Computed values

Within HSE06, a Ca-on-Dy substitution (Ca(Dy)) in Dy2 O3 (space group Ia3̄, cubic) (8a site, CN = 6 (O), d_avg = 2.28 Å) (remark: the host's gap may be too narrow; not checked against measurements; 4f levels left out) is found to have a transition level ε(-1/+1) measured from the VBM of 0.76 eV and a transition level ε(-1/+1) measured down from the CBM of 4.70 eV.

The reaction Sc(SCH3)2* + F* + CH3SH(g) → Sc(SCH3)3* + HF(g) at a top Sc atom (originally bonded to 5 F) on fivefold site of ScF₃(100) (surface area of 1.62 nm² per cell) was studied in rev-vdW-DF2//r²SCAN+rVV10 (remark: not checked against measurements; a state may be metastable; includes a rearrangement of the surface), where its ligand-uptake reaction energy equals 1.03 eV.

An In atom (bonded to 5 O at 2.04 to 2.34 Å; 2.2 Å from the defect's centre; 3.1 Å into the amorphous In3GaZn2O8 from the interface) at an O vacancy (charge +2; 4.0 Å into the amorphous In3GaZn2O8 from the interface) in a stack of a-HfO₂-coated a-In₃GaZn₂O₈ was studied in r²SCAN ΔSCF on HSE06 geometries (remark: atoms' shifts narrowly missed their lab check; one small model of the interface; atoms move off their sites; the defect has rebonded away from its first site), where its ΔBE(In 3d) vs. the interior mean of defect-free amorphous In₃GaZn₂O₈ equals 0.83 eV.

Within r2SCAN, an O atom (bonded to 1 Ga and 3 Zn; 3.96 Å from the defect) at interstitial H (charge -1; as H on metal; nearest metals Zn at 1.6 Å, Zn at 1.9 Å, Ga at 2.5 Å, Zn at 2.6 Å and Ga at 3.0 Å) in a-InGaZnO (In:Ga:Zn = 1:1:2) (remark: such values missed their lab check; a learned potential made the glass; usually not the lowest form at this charge) is found to have a C_Q(¹⁷O) of 2.15 MHz and an electric field gradient asymmetry parameter of 0.85.

The reaction OH* + EtOH → OEt* + H2O (surface group's replacement) on hydroxylated β-Ga₂O₃ substrate, (010) face, OH site density 5.8 nm^-2 (terminal) and 5.8 nm^-2 (bridging) (A = 1.37 nm² per surface cell) was studied in transition-state theory on rev-vdW-DF2//r²SCAN+rVV10 (remark: not checked against measurements; the barrier may be largely the molecule's release from another site; the products lie above the transition state), where its log10 k (s⁻¹) for barrier crossing from the adsorbed state, 300 °C equals 8.2 and its log10 k (s⁻¹) for barrier crossing from the adsorbed state, 400 °C equals 8.9.

Within r2SCAN, W on Hf's site next to a vacancy of Hf in monoclinic HfO2 (space group P21/c) (net spin 2 μB at charge +2 and 1 μB at charge +1) (remark: the same atoms are lower as another defect; the pair isn't bound at some charges) is found to have a generalised configuration coordinate offset ΔQ between the +2 and +1 charge states of 3.67 amu^½ Å and a ΔR_max between charge states +2 and +1 of 0.28 angstrom.

The reaction Ni(Me2amd)2* → Ni vacancy + Ni(Me2amd)2(g) (Me2amd = N,N'-dimethylacetamidinate) at a top Ni atom (originally bonded to 5 F) on NiF₂ (110) (surface area of 1.20 nm² per cell) was studied in rev-vdW-DF2//r²SCAN+rVV10 (remark: not checked against measurements; crowded by its periodic images; its electronic state is in doubt), where its etch product desorption energy equals 3.02 eV.

gas-phase DI of M = V(tBu)Cl₃, e⁻ + M → VCl₃ + tBu⁺ + 2 e⁻ was studied in B2GP-PLYP-D3(BJ)//ωB97X-D3(BJ) (remark: not checked against measurements; spin-contaminated), where its 0 K thermochemical threshold energy equals 8.19 eV.